crystal, method, ΔE relative to P3m1 [meV/atom]
moissanite-6H (carborundum), DFT-PBEsol, -0.24